formula	space group	case	functional	result	measured
ScInO3	P63cm	-	derived from AMSET without the carriers' screening of phonons (r²SCAN's bands fitted to HSE06's, with spin-orbit coupling), and from the phonons' Boltzmann equation (r²SCAN)	ZT_max (n-type, T = 900 K, κph scaled from 300 K) 0.1471	-
ZnBeO2	Pna21	-	evGW0 from r²SCAN	Eg^dir (evGW₀) 6.05 eV	-
BeCdGe2As4	I-42m	-	r²SCAN+rVV10	G 41 GPa; Young's modulus of elasticity 103 GPa	-
Sc2MnNi3	P63/mmc	-	DFT (r2SCAN)	compression modulus 129 GPa	-
WO3 (tungsten trioxide)	P21/c	-	r²SCAN+rVV10	enthalpy of formation -2.3 eV/atom	WO3 (monoclinic, P21/c): formation enthalpy = -842.7 kJ/mol (298 K)
LaAg8Al4	I4/mmm	-	DFT (r2SCAN)	signed spin polarisation of the current (majority +, minority −) 0.00 %; smallest principal plasma frequency 4.38 eV; ħω_p (largest principal component) 4.80 eV; electron mean free path–resistivity product λρ_0 16.2 10⁻¹⁶ Ω m²; resistivity–mean free path product along the most favorable axis 14.2 10⁻¹⁶ Ω m²; resistivity × electron MFP, worst axis 17.3 10⁻¹⁶ Ω m²	-
ZrB	R-3m	-	r²SCAN with the coupling to phonons	electronic heat capacity coefficient calculated with r2SCAN, after any correction for spin-orbit interaction 1.72 mJ/(mol K²)	-
GdFe4B	P6/mmm	(0001) surface	DFT (r2SCAN)	surface energy γ 2.3 J m⁻²	-